Calculated properties

When gaseous Me2O (name: dimethyl ether) is calculated with ωB97M-V//ωB97X-D3(BJ), the ionisation energy (vertical) is 10.03 eV and the AIE is 9.73 eV. We ran ωB97M-V//ωB97X-D3(BJ) on gaseous SiMe2(SH) (name: dimethyl(sulfanyl)silicon) (remark: not checked against measurements) and found that its ionisation energy (vertical) is 7.24 eV, its AIE is 6.15 eV, its EA_v is 0.67 eV, its electron affinity (adiabatic) is 1.47 eV and its VDE (anion) is 2.16 eV. We ran PBE0-D3(BJ)//ωB97X-D3(BJ) on gaseous RuBr3 (name: ruthenium tribromide) (remark: not checked against measurements) and found that its ionisation energy (vertical) is 9.04 eV, its EA_v is 3.02 eV, its electron affinity (adiabatic) is 3.65 eV and its VDE (anion) is 3.97 eV. When gaseous TiCl(OH)3 (name: chlorotrihydroxotitanium) is calculated with PBE0-D3(BJ)//ωB97X-D3(BJ) (remark: not checked against measurements), the ionisation energy (vertical) is 10.84 eV, the AIE is 10.34 eV, the EA_v is 0.12 eV, the electron affinity (adiabatic) is 1.08 eV and the VDE (anion) is 1.88 eV. We ran ωB97M-V//ωB97X-D3(BJ) on gaseous LuMe (name: methyllutetium) (remark: not checked against measurements) and found that its ionisation energy (vertical) is 6.60 eV and its AIE is 6.61 eV. We ran B2GP-PLYP-D3(BJ)//ωB97X-D3(BJ) on gaseous Mg(SiH3)2 (name: bis(silyl)magnesium) (remark: not checked against measurements) and found that its ionisation energy (vertical) is 8.38 eV, its AIE is 7.84 eV, its EA_v is 0.02 eV, its electron affinity (adiabatic) is 0.72 eV and its VDE (anion) is 1.34 eV. When gaseous TiCl(NH2)2 (name: diamidochlorotitanium) is calculated with r2SCAN-D4//ωB97X-D3(BJ) (remark: not checked against measurements), the ionisation energy (vertical) is 7.14 eV, the AIE is 7.00 eV and the EA_v is 0.10 eV. We ran r2SCAN-D4//ωB97X-D3(BJ) on gaseous PdI2 (name: palladium diiodide) (remark: not checked against measurements) and found that its ionisation energy (vertical) is 8.49 eV, its adiabatic ionisation energy to the rearranged cation is 8.71 eV and its electron affinity (adiabatic) is 3.69 eV. When gaseous InCl3(CO) (name: carbonyltrichloroindium) is calculated with PBE0-D3(BJ)//ωB97X-D3(BJ) (remark: not checked against measurements), the ionisation energy (vertical) is 11.03 eV, the AIE is 10.42 eV and the EA_v is 0.72 eV. When gaseous AlH(AsH3) (name: (arsine)hydridoaluminium) is calculated with r2SCAN-D4//ωB97X-D3(BJ) (remark: not checked against measurements; the neutral has a lower form), the ionisation energy (vertical) is 7.22 eV, the AIE is 6.83 eV, the EA_v is 0.46 eV and the EA (adiabatic, to the rearranged anion) is 2.46 eV. We ran B2GP-PLYP-D3(BJ)//ωB97X-D3(BJ) on gaseous HfF(NH2) (name: amidofluorohafnium) (remark: not checked against measurements; the spin-orbit correction may lower a closed shell slightly too much) and found that its ionisation energy (vertical) is 7.15 eV, its AIE is 6.89 eV, its EA_v is 0.28 eV and its electron affinity (adiabatic) is 0.38 eV. We ran PBE0-D3(BJ)//ωB97X-D3(BJ) on gaseous HfF(OH)3 (name: fluorotrihydroxohafnium) (remark: not checked against measurements) and found that its ionisation energy (vertical) is 11.03 eV and its AIE is 10.70 eV.